Simulation summary

Task: estimate the BEEF-vdW result for LuAsTe (space group #129).
Answer: formation energy from the elements -0.99 eV atom⁻¹

Task: estimate the HSE06 result for SnSi$_3$Ge$_3$C (space group #8).
Answer: formation energy from the elements 0.32 eV atom⁻¹

Q: What does PBEsol give for Mo$_2$CSi (space group #25)?
A: The formation energy from the elements is -0.07 eV atom⁻¹.

Q: What does PBEsol give for Sr$_4$N$_2$HCl (space group #166)?
A: The formation energy from the elements is -1.11 eV atom⁻¹.

Task: estimate the LDA+SOC result for Ca$_2$IrSi (space group #38) (remark: doubtful: it includes the strain energy of another functional's geometry).
Answer: formation energy from the elements -0.57 eV atom⁻¹

Task: estimate the PBEsol result for ZrAu$_2$Ga (space group #225).
Answer: formation energy from the elements -0.48 eV atom⁻¹

Task: estimate the TM result for Sc$_6$Ir$_3$NiPd$_2$ (space group #65).
Answer: formation energy from the elements -0.81 eV atom⁻¹

Q: What does r2SCAN+rVV10 give for BaGa$_2$PbO$_6$ (space group #148)?
A: The formation energy from the elements is -2.00 eV atom⁻¹.